Crystal	Space group	Case	Method	Result
GeSiO4	P21/c	+2% uniaxial strain along [001], other dimensions held	GGA-PBE	average distance from each atom to its closest neighbor 1.806 Å; distance from silicon to the closest atom in its first coordination shell 1.767 Å; d_max from Si to its first coordination shell 1.888 Å
As3Ga3N4Sb2	P3m1	lattice fixed to that of In3Ga3N4Sb2	rVV10	average distance from each atom to its closest neighbor 2.200 Å; first-shell ⟨d⟩ at the As site 2.794 Å